Simulation summary

1. Nb4V2CuAu3 in No. 38: r2SCAN+SOC density of states N(E) averaged over approximately EF ± 0.4 eV 0.681 states/eV per atom
2. Mg2HfZr3In6 in No. 107, external pressure of 1.5 GPa: DFT (PBEsol) density of states N(E) averaged over approximately EF ± 0.4 eV 0.547 states/eV per atom
3. Pt4S3Se5 in No. 156, ε_biax = +1% in the (0001) plane: r2SCAN+D3(BJ) density of states N(E) averaged over approximately EF ± 0.4 eV 0.181 states/eV per atom, strain energy per atom 2.331 meV/atom, average in-plane normal stress (+ tensile, − compressive) 1.838 GPa
4. Ni3PdTl8 in No. 221: HSE06 hybrid DFT (remark: doubtful) density of states N(E) averaged over approximately EF ± 0.4 eV 0.369 states/eV per atom
5. Zr4Fe4AlGa in No. 12: rev-vdW-DF2 density of states N(E) averaged over approximately EF ± 0.4 eV 0.911 states/eV per atom
6. La6As2SbBi3 in C2/m, at 1.5 GPa: DFT-LDA density of states N(E) averaged over approximately EF ± 0.4 eV 0.233 states/eV per atom
7. AuAsS in No. 62, same cell size and shape as CuAsS: r2SCAN+D4 density of states N(E) averaged over approximately EF ± 0.4 eV 0.172 states/eV per atom
8. In2Al4N3As3 in No. 156: DFT-LDA density of states N(E) averaged over approximately EF ± 0.4 eV 0.079 states/eV per atom
9. Pb2GeSiTe8 in No. 12: r2SCAN+rVV10 density of states N(E) averaged over approximately EF ± 0.4 eV 0.344 states/eV per atom
10. Ir3Se8 in No. 148: r2SCAN+rVV10 density of states N(E) averaged over approximately EF ± 0.4 eV 0.347 states/eV per atom
11. Hf2TiSnSe8 in C2/m: optPBE-vdW density of states N(E) averaged over approximately EF ± 0.4 eV 0.253 states/eV per atom
12. MoTeS4 in P2/m: MN15-L density of states N(E) averaged over approximately EF ± 0.4 eV 0.155 states/eV per atom, spin polarization ratio near the Fermi energy 74.75 %, highest spin magnetic moment among all atomic sites 2.261 Bohr magnetons
13. WTe3Se8 in No. 166, external pressure of 2 GPa: SCAN+rVV10 density of states N(E) averaged over approximately EF ± 0.4 eV 0.362 states/eV per atom
14. TaAu in No. 129, 4/4 superlattice: SCAN density of states N(E) averaged over approximately EF ± 0.4 eV 0.556 states/eV per atom
15. LaAgMgIn4 in P4/mmm: DFT (PBEsol) density of states N(E) averaged over approximately EF ± 0.4 eV 0.413 states/eV per atom, polycrystalline shear modulus in the Voigt-Reuss-Hill approximation 31.95 GPa, Young's modulus (Voigt–Reuss–Hill average) 81.19 GPa, elastic stiffness constant C11 100.6 GPa, elastic stiffness constant C12 25.50 GPa, elastic stiffness constant C13 41.92 GPa
16. Ti3W2Al in P4/mmm: DFT (PBEsol) density of states N(E) averaged over approximately EF ± 0.4 eV 0.989 states/eV per atom, max. Γ phonon freq. (computed cell) 342.9 cm^-1
17. Li2CaLa3Co3Cu3 in No. 5: r2SCAN meta-GGA density of states N(E) averaged over approximately EF ± 0.4 eV 0.619 states/eV per atom, max. Γ phonon freq. (computed cell) 311.4 cm^-1
18. La4Pt2SiGe5 in No. 42: HSE06 hybrid DFT density of states N(E) averaged over approximately EF ± 0.4 eV 0.354 states/eV per atom, enthalpy of mixing ΔH_mix from the Pmm2 end members La2PtGe3 and La2PtSi3 0.790 meV/atom
19. Ta2Ni4Al3Ga3 in No. 139, same cell size and shape as V2Ni4Al3Ga3: DFT-LDA density of states N(E) averaged over approximately EF ± 0.4 eV 0.407 states/eV per atom
20. MgSc2Ti in Cmmm: HISS+SOC density of states N(E) averaged over approximately EF ± 0.4 eV 0.609 states/eV per atom
21. ZrNi6P4 in No. 187: DFT (PBEsol) density of states N(E) averaged over approximately EF ± 0.4 eV 0.577 states/eV per atom, polycrystalline shear modulus in the Voigt-Reuss-Hill approximation 68.78 GPa, Young's modulus (Voigt–Reuss–Hill average) 185.8 GPa, elastic stiffness constant C11 298.6 GPa, elastic stiffness constant C12 160.2 GPa, elastic stiffness constant C13 158.6 GPa
22. Rh5Pt in P4/mmm: DFT (PBEsol) density of states N(E) averaged over approximately EF ± 0.4 eV 1.415 states/eV per atom
23. Zr2STe3 in No. 8: HSE06+D3(BJ) density of states N(E) averaged over approximately EF ± 0.4 eV 0.122 states/eV per atom
24. Ti2BC in No. 38: DFT (PBEsol) density of states N(E) averaged over approximately EF ± 0.4 eV 0.393 states/eV per atom, max. Γ phonon freq. (computed cell) 701.4 cm^-1